Computed values

compound; symmetry; system; functional; remark; result
3C-GaP; -; gallium–phosphorus divacancy, q = 0; r²SCAN; -; "mean QTAIM charge q(P) of 3 atoms 2.7 Å from the centre of the defect -0.68 e; mean QTAIM charge q(Ga) of 3 atoms 3.4 Å from the centre of the defect 0.74 e; mean QTAIM charge q(Ga) of 6 atoms 4.0 Å from the centre of the defect 0.78 e; mean QTAIM charge q(Ga) of 3 atoms 4.7 Å from the centre of the defect 0.78 e; mean QTAIM charge q(P) of 2 atoms 4.9 Å from the centre of the defect -0.80 e"
HfN; Fm-3m; P at a vacancy trap on the N sublattice, P in 6-fold Hf coordination; r²SCAN; -; "Bader charge on P -1.84 e; V_Bader(P) 17.8 Å^3"
zincblende InP; F-43m; gold replacing indium, charge -2, atom: P with 1 Au at 2.42 Å and 3 In at 2.52 Å, 2.4 Å from the defect; r²SCAN; -; "QTAIM atomic charge of P in the ground state -0.61 e; Δq_Bader(P) relative to the pristine bulk 0.21 e"
TiN; Fm-3m; P at a vacancy trap on the N sublattice, P in 6-fold Ti coordination; r²SCAN; -; "Bader charge on P -1.44 e; V_Bader(P) 16.2 Å^3"
CoAl; Pm-3m; P at a vacancy trap on the Co sublattice, P coordinated by 8 Al and 6 Co; r²SCAN; run without spin, though r2SCAN would give the crystal moments; "Bader charge on P -1.94 e; V_Bader(P) 19.5 Å^3"
Cu; Fm-3m; (100) cleavage through a layer of substitutional P on Cu sites, 3.92 P atoms/nm² (1 per 4 primitive in-plane cells), charge-neutral supercell, cleavage plane between atomic layers 1.79 Å apart, P in the crystal prior to cleavage; r²SCAN; -; "Bader charge on P -0.54 e; shortest P-Cu interatomic distance 2.531 Å"